First-principles data

[HSE06] quartz (SiO2) (P3_221), Al(Si)–N(O), charge +1, spin 1/2, about C1 symmetry, nucleus: O with 1 N at 1.34 Å and 1 Si at 1.73 Å, 1.34 Å from the atom with the most spin: net p spin on the atom (in its PAW sphere) = 0.214 electrons
[rev-vdW-DF2] dissociation of adsorbed SiCl3F into adsorbed SiCl3 and an adsorbed F atom on Si-terminated MnP-type RhSi(011) (axes b < a < c) (remark: further bonds break past the saddle): F-Si distance in the transition state (breaking bond) = 1.66 Å, magnitude of the transition state's imaginary frequency (rigid slab) = 132 cm-1, net Bader charge on the adsorbate in the transition state = -0.30 e, zero-point correction to the forward barrier = -0.03 eV
[ωB97M-V//ωB97X-D3(BJ)] reaction BOCl(g) + e⁻ → BO⁺(g) + Cl(g) + 2e⁻ (remark: not checked against measurements): thermochemical threshold energy at 0 K = 18.23 eV
[LAK on r²SCAN geometries] amorphous In-Ga-Zn-O (In:Ga:Zn = 2:1:2), O atom (bonded to 2 Ga and 1 Zn; 3.80 Å from the defect) at interstitial H (charge -1; as a hydroxyl; nearest metals Zn at 2.3 Å, Ga at 2.5 Å, Ga at 2.5 Å, Zn at 2.6 Å and Zn at 2.8 Å) (remark: such values missed their lab check; a learned potential made the glass; metals trap two of the electrons, and in HSE06 such forms are almost never as stable as charge +1): quadrupole coupling C_Q of ¹⁷O = 4.99 MHz
[HSE06+rVV10 on r²SCAN+rVV10 geometries] Ta (single atom) / free-standing pristine 1L 1H-WSe2 (remark: not checked against measurements; the highest hop lies on one face, not in the crossing; assumes that the spin changes freely; a lower state that displaces an atom of the sheet isn't counted): barrier to pass through the sheet from its deepest site = 1.11 eV
[LAK on r²SCAN geometries] amorphous In-Ga oxide (In:Ga = 2:1), O atom (bonded to 2 In and 1 Ga; 2.48 Å from the defect) at interstitial H (charge +1; as a hydroxyl; nearest metals Ga at 2.5 Å, Ga at 2.6 Å, In at 2.7 Å, In at 2.8 Å and In at 2.9 Å) (remark: such values missed their lab check; a learned potential made the glass): quadrupole coupling C_Q of ¹⁷O = 4.90 MHz
[HSE06] beta-Ga2O3 (C2/m), Pt on Ga's site, in its lowest form at each charge (remark: not checked against measurements): change in formation energy at a hydrostatic volume change of -1.5% (charge -1, Fermi level at the valence band top) = 157 meV, change in formation energy at a hydrostatic volume change of +1.5% (charge -1, Fermi level at the valence band top) = -154 meV, change in formation energy at -2% biaxial strain in the (001) plane (charge -1, Fermi level at the valence band top) = 290 meV, change in formation energy at +2% biaxial strain in the (001) plane (charge -1, Fermi level at the valence band top) = -448 meV, change in formation energy at -1% strain under uniaxial stress along [100] (charge -1, Fermi level at the valence band top) = -8 meV, change in formation energy at +1% strain under uniaxial stress along [100] (charge -1, Fermi level at the valence band top) = 4 meV
[PBEsol] Sc/Sb co-substituted rutile TiO2 (4 Sc and 4 Sb per 8 f.u., each replacing one Ti), lowest arrangement found, stress-free, space group Cmmm, the ideal rutile cell's axes a ≤ b (remark: the same calculation in r2SCAN+rVV10 missed its lab check; undoped rutile TiO2 comes out much too soft): soft-mode frequency along a = 240 cm-1, soft-mode frequency along b = 240 cm-1, soft-mode frequency along c = 378 cm-1, soft-mode share of the ionic permittivity along a = 0.43, soft-mode share of the ionic permittivity along b = 0.43, soft-mode share of the ionic permittivity along c = 0.94
[r2SCAN] amorphous In-Ga-Zn-O (In:Ga:Zn = 1:3:2), O atom (bonded to 3 Ga; to 1 In and 2 Ga without the defect; 3.34 Å from the defect) at an O vacancy (charge 0; the missing O was bonded to 3 In and 1 Ga; nearest metals Ga at 1.7 Å, In at 2.2 Å, In at 2.5 Å, In at 2.6 Å and Zn at 3.1 Å) (remark: not checked against measurements; a learned potential made the glass; with the core hole its sign may differ): initial-state O 1s binding-energy shift (relative to its element's mean in the defect-free film) = -0.11 eV, initial-state O 1s binding-energy shift (relative to the same atom without the defect) = -0.11 eV
[rev-vdW-DF2] SiHF2(ads) → SiF2(ads) + H(ads) on the Ir(111) surface (remark: this method missed its lab check; the saddle is mainly another motion than the bond's breaking): activation barrier from the adsorbed reactant = 0.05 eV
[r²SCAN+rVV10] vacuum-separated HfO2 (111) slab containing 4 cation planes and constructed from the non-centrosymmetric orthorhombic structure (space group Pca2_1), 4 adsorbed H2O per face in a 45 Å² cell, negative face given 1 H⁺ taken from the positive face, polar direction c (remark: not checked against measurements): mean bond length of OH bound to 2 cations (at the polarization's positive face) = 2.17 Å, mean Bader charge of OH bound to 2 cations (at the polarization's positive face) = -0.69 e, mean bond length of H2O bound to 1 cation (at the polarization's positive face) = 2.28 Å, mean Bader charge of H2O bound to 1 cation (at the polarization's positive face) = -0.01 e
[LAK on r²SCAN geometries] amorphous InGaZnO4 (cooled at 270 K/ps), O atom (bonded to 1 In and 3 Ga at 1.86 to 2.20 Å), defect-free, quenched sample 2 (remark: such values missed their lab check; a learned potential made the glass): quadrupole coupling C_Q of ¹⁷O = 2.47 MHz
[rev-vdW-DF2] a parallel bilayer of H-MoTe2 midway between AbA BcB and AbA CaC stacking, at +4% biaxial strain, sites lettered from the bottom, anions in capitals (remark: not checked against measurements; sensitive to the choice of valence shells): energy relative to AbA BcB stacking = 27.78 meV per unit cell, interlayer spacing between the facing atomic planes = 3.494 Å
[r²SCAN+rVV10] clean C54-TiSi2(001), O atom (in ClMoO2; bonded to Mo, and to Si and Ti of the surface) of reacted MoO2Cl2 (split into ClMoO2 (on Si and Ti) and Cl (on Ti)), 0.64 nm⁻² coverage (remark: the thin slab distorts; the surface is metastable, as it has a lower form; other products may be lower): bond length O-Mo = 1.97 Å, bond length O-Si (to the surface) = 1.85 Å, bond length O-Ti (to the surface) = 2.15 Å, height above the adsorbate-free surface's top heavy atom = 1.4 Å
[LAK on r²SCAN geometries] amorphous In-Ga-Zn-O (In:Ga:Zn = 3:1:1), In atom (bonded to 6 O; 3.59 Å from the defect) at interstitial H (charge -1; as a hydroxyl; nearest metals Ga at 2.4 Å, Zn at 2.7 Å, Ga at 2.8 Å, Zn at 2.8 Å and Zn at 3.0 Å) (remark: such values missed their lab check, which had only other elements; a learned potential made the glass; it may ionize in a larger cell; metals trap two of the electrons, and in HSE06 such forms are almost never as stable as charge +1; includes a lasting rearrangement of the glass; the sign means little, as η is near 1): quadrupole coupling C_Q of ¹¹⁵In = -165 MHz
[r²SCAN with semicore states] amorphous InZnO_x (In/Zn = 2/1), In atom (bonded to 5 O at 2.04 to 2.33 Å), sample 1, generated by quenching, no defect introduced (remark: such values missed their lab check, which had only other elements; a learned potential made the glass): quadrupole coupling C_Q of ¹¹⁵In = -172 MHz